BiSb3Se6, freestanding sheet | DFT (PBEsol) | ionization energy 5.5 eV